First-principles data

crystal	space group	case	functional	remark	result
Ba2HgAlSi2	P-6m2	-	DFT (r2SCAN)	-	mean atomic volume 28.7 Å³/atom
BiClHgS2	Pnma, No. 62	-	r2SCAN+rVV10	-	heat of formation -0.57 eV per atom
Br2SZr2	R-3m, No. 166	-	r2SCAN+rVV10	-	mean atomic volume 21.9 Å³/atom
F11MgNaZr2	C2/m, No. 12	-	DFT (r2SCAN)	-	magnetic moment per atom 0.00 μB per atom
plumbous iodide (PbI2)	P4_2/mnm, No. 136	-	r2SCAN+rVV10	-	magnetic moment per atom 0.00 μB per atom
Ag2Cl6Zr	P-31c, No. 163	-	r2SCAN+rVV10	-	mean atomic volume 24.5 Å³/atom
I2OTi2	I4/mmm, No. 139	-	r2SCAN+rVV10	-	heat of formation -1.53 eV per atom
K2S3Ti	C2/m, No. 12	-	hybrid DFT (HSE06)	-	computed Eg 2.37 eV
lithium orthoantimonate (Li3SbO4)	I4/mmm, No. 139	-	DFT (r2SCAN)	-	heat of formation -1.97 eV per atom
BaBi2Ca2	P-3m1, No. 164	-	r2SCANh	-	heat of formation -1.19 eV per atom
CrInSe2	P6_3/mmc, No. 194	-	hybrid DFT (HSE06)	-	computed Eg 0.00 eV
Co2FeTa	P4/mmm, No. 123	-	DFT (r2SCAN)	-	magnetic moment per atom 1.64 μB per atom
Co2MnRh3	P4/mmm, No. 123	-	DFT (r2SCAN)	-	density 10.18 g/cm^3; signed distance to the hull of all other phases (positive above) 48 meV/atom; energy of cohesion 4.94 eV per atom; DOS at the Fermi level 0.79 per eV per atom
AgAuBr6Cs2	I4/mmm, No. 139	-	hybrid DFT (HSE06)	-	computed Eg 0.81 eV
Ir3Ni4Re	P-4m2, No. 115	-	DFT (PBE)	-	density 16.29 g/cm^3; signed distance to the hull of all other phases (positive above) -15 meV/atom; energy of cohesion 6.19 eV per atom; DOS at the Fermi level 0.89 per eV per atom
MoN2Ni	P6_3/mmc, No. 194	-	DFT (r2SCAN)	-	density 8.06 g/cm^3; energy of cohesion 5.24 eV per atom
strontium zinc tantalate (Sr3ZnTa2O9)	P-3m1, No. 164	-	DFT (r2SCAN)	-	density 7.13 g/cm^3; signed distance to the hull of all other phases (positive above) -11 meV/atom; energy of cohesion 6.32 eV per atom
SmMnC2	Amm2	double counting: fixed, kelvin: 600	PBEsol+DMFT at 600 K with a fixed double counting	4f levels left out	magnetic-ion contribution to the states at the poorer edge of the DMFT gap (0 if there is no gap or a wide band sets it) 0.0 %
Pd2CuGa6	P-3m1	-	DFT (r2SCAN)	-	G 26 GPa; Young's modulus E 71 GPa
CaGeLi2	Fm-3m, No. 225	-	DFT (r2SCAN)	-	density 2.94 g/cm^3; signed distance to the hull of all other phases (positive above) 29 meV/atom; energy of cohesion 2.77 eV per atom
FeScNbO6	P1	-	r2SCAN+U	-	density 4.35 g/cm^3; signed distance to the hull of all other phases (positive above) 148 meV/atom
ordered AlAs0.25P0.75	Pm, No. 6	-	DD-r2SCANH with spin-orbit coupling	-	excess of the smallest direct bandgap over the fundamental bandgap at the DD-r2SCANH level 0.03 eV
BiBrCaO2	I4mm, No. 107	-	optB86b-vdW	-	mean atomic volume 19.5 Å³/atom
AgF7V	Cccm, No. 66	-	r2SCAN+U	-	density 3.47 g/cm^3; signed distance to the hull of all other phases (positive above) 49 meV/atom